{"compound": "β-Ga₂O₃", "system": "Fe_Ga–Si_Ga pair, global-minimum configuration found for each charge state", "method": "DD-r2SCAN", "remark": "not checked against measurements", "relaxation volume (charge +1, Fermi level at the valence band top) [Å³]": -2.5, "relaxation volume (charge +1, Fermi level at the conduction band bottom) [Å³]": 4.7}
{"compound": "transition state of the gas-phase ligand exchange Ir(acac)(cod) + BCl3 → Ir(cod)Cl + BCl2OC(CH3)(CHC(CH3)(O))", "system": "singlet path, step 2 of 2; acac: acetylacetonate, cod: 1,5-cyclooctadiene", "method": "ωB97X-D3(BJ)", "magnitude of the imaginary frequency [cm-1]": 110, "total Hirshfeld charge on the first reactant's atoms [e]": 0.24}